Calculated properties

The (11-20) face of trigonal PbZnNP [P3m1] (5.7 Å film) was studied in PBE+D3(BJ) (remark: doubtful: it includes the strain energy of another functional's geometry), where its surface energy equals 0.9 J/m2.
Within DFT-PBEsol, the point defect Fe_Zn in tetragonal ZnO [I4/mmm] (under -0.8% of biaxial strain in the (001) plane, 6.25% Fe) (remark: doubtful: the moment doesn't fit the electron count, so bands are partly filled on this k-mesh) is found to have a net spin moment of the cell of 4.332 μB and a largest spin moment on one atom of 3.659 μB.
Within SevenNet-0 (machine-learned potential), Ta2GaAl [Pmmm] (remark: doubtful: it relaxed to a cell whose proportions differ from the given one's by over 8%) is found to have a volume of 17 Å³/atom.
Within PW91, the (0001) face of α-quartz BeF2 [P3121] (7.0 Å film) is found to have an ionization potential of 9.8 eV.
Within PW91, the (001) face of tetragonal NiPdGe [P4/nmm] (18.6 Å film) (remark: doubtful: it includes the strain energy of another functional's geometry) is found to have a surface energy of 1.0 J/m2.
Mn3Ir2Al3 [P-6m2] was studied in DFT-PBE (remark: doubtful: the average over energy may be far from the value at the Fermi level itself, and can even change the other way), where its spin polarisation near the Fermi level equals -15.15 %.
The point defect Mg_Al in tetragonal ordered AlAs0.5Sb0.5 [P-4m2] (1 in 16) was studied in DFT-r2SCAN, where its lattice constant a equals 4.195 Å, its lattice constant c equals 5.973 Å, its mean distance from the doped site to its 4 nearest neighbours equals 2.672 Å and its change in volume per atom equals 0.767 %.
Within DFT-PBE, LaCl3 [P-3] is found to have a lattice constant a of 7.605 Å and a lattice constant c of 4.379 Å.
A sheet of Ge4S2SeTe [Pm] (1 layer) was studied in GLLB-SC, where its hole mass (harmonic mean over directions) equals 0.381 m_e.
Within DFT (LDA), tetragonal Be2CaGe2 [P4/nmm] (remark: doubtful: it includes the strain energy of another functional's geometry) is found to have a formation energy of -0.3 eV/atom.
Within DFT-PBE, orthorhombic TiZrPbSrO6 [Pmm2] is found to have a volume of 14 Å³/atom.
The point defect V_N^{0} (site 1 of 2) in orthorhombic ordered Hf0.5Ti0.5NCl [Pmm2] (24-atom cell, from the pure elements) was studied in MACE-MPA-0+D3(BJ) (machine-learned potential), where its formation energy equals 2.4 eV.